DFT results

formula; symmetry; method; result
LiBa2AgH6; P4/mmm; a calculation of effective masses (r2SCAN on HSE06's structure, without spin-orbit coupling); "average effective mass of holes 0.19 m_0; m*_DOS,e 1.14 m_0; m*e along the lightest axis 0.53 m_0; maximum directional electron effective mass 0.56 m_0; CB to CB+1 separation ΔE at the CBM k-point 0.00 eV; density of states effective mass of holes mdh 0.18 m_0"
SnGeS2; Pmc21; r2SCAN+rVV10, averaged at 300 K; average effective mass of holes 0.54 m_0
alpha-LaS₂; -; r2SCAN, averaged at 300 K; average effective mass of holes 0.56 m_0
NaAlS₂; R3̄m; r2SCAN+rVV10, averaged at 300 K; average effective mass of holes 1.17 m_0
ZnTeO₄; P2/c; a calculation of effective masses (r2SCAN on HSE06's structure, without spin-orbit coupling); "average effective mass of holes 2.45 m_0; m*_DOS,e 0.28 m_0; m*e along the lightest axis 0.25 m_0; maximum directional electron effective mass 0.34 m_0; CB to CB+1 separation ΔE at the CBM k-point 3.24 eV; density of states effective mass of holes mdh 2.83 m_0"
LuHS; P6̄m2; r2SCAN+D4, averaged at 300 K; average effective mass of holes 0.23 m_0
Hg₅Re₂O₁₀; P2₁/c; r2SCAN+rVV10, averaged at 300 K; average effective mass of holes 3.11 m_0
GeSi₂N₄; P2₁/m; a calculation of effective masses (r2SCAN on HSE06's structure, without spin-orbit coupling); "average effective mass of holes 1.30 m_0; m*_DOS,e 0.45 m_0; m*e along the lightest axis 0.34 m_0; maximum directional electron effective mass 0.74 m_0; CB to CB+1 separation ΔE at the CBM k-point 0.34 eV; density of states effective mass of holes mdh 2.03 m_0"